Compound, Space group, Method, avg. Bader vol. (Mn) [Å³], avg. Bader vol. (Sb) [Å³], avg. Bader vol. (H) [Å³], avg. Bader vol. (F) [Å³]
triclinic MnSb2H4F16, P-1, r²SCAN+U+rVV10, 10.0, 8.2, 0.9, 15.0